crystal; case; method; remark; (+2/+1) charge transition level above the VBM of GaN [eV]
a Ga vacancy near the interface of Al2O3 on GaN(0001); 6.1 Å into the GaN from interface 1, the Ga face, (0001), of GaN against Al2O3, at a site bonded to 4 N; TASK; "one site in one model; one charge is only metastable; the defect moves or rebonds away from this site; a broken-symmetry spin state; the same calculation in HSE06 missed its lab check"; -0.12